{"formula": "1T''-niobium ditelluride", "xc": "r2SCAN+rVV10", "bulk modulus B_0 [GPa]": 41}
{"formula": "AgGaP2Se6", "sg": "#163", "xc": "r2SCAN+rVV10", "bulk modulus B_0 [GPa]": 31}